Computed values

r2SCAN with spin-orbit coupling, by independent particles and with the shift to HSE06's gap run on barium tritelluride (BaTe3) (P-42_1m), gap: HSE06, wavelength: 589, thickness: 500 finished: spread of the onset of absorption between polarisations with spin-orbit coupling = 0.06 eV, absorption coefficient at 589 nm with spin-orbit coupling = 12.10 per μm, limiting solar efficiency of a film 500 nm thick with spin-orbit coupling = 25.4 %, electronic permittivity by independent particles with spin-orbit coupling = 10.47
r2SCAN with spin-orbit coupling, by independent particles and with the shift to HSE06's gap run on ThTe2I2 (C2/m), gap: HSE06, wavelength: 589, thickness: 500 finished: spread of the onset of absorption between polarisations with spin-orbit coupling = 0.67 eV, limiting solar efficiency of a film 500 nm thick with spin-orbit coupling = 23.2 %, electronic permittivity by independent particles with spin-orbit coupling = 7.20
r2SCAN with spin-orbit coupling, by independent particles and with the shift to HSE06's gap run on Pb4La2O7 (P-1), gap: HSE06, wavelength: 589, thickness: 500 finished: spread of the onset of absorption between polarisations with spin-orbit coupling = 0.23 eV, absorption coefficient at 589 nm with spin-orbit coupling = 0 per μm, limiting solar efficiency of a film 500 nm thick with spin-orbit coupling = 2.5 %, electronic permittivity by independent particles with spin-orbit coupling = 4.87, Abbe number with spin-orbit coupling = 12.8